| formula | space group | case | theory | calculated E_gap [eV] |
|---|---|---|---|---|
| LaInV2O8 | I-4m2 | - | PBE | 2.08 |
| Cs6OCl4 | R-3c | +1.6% uniaxial strain along [11-20] | PBEsol | 2.24 |
| Mo2Ir | Fm-3m | at 3 GPa | SCAN | 0.00 |
| Na4CaCS | P-6m2 | - | PBEsol | 0.00 |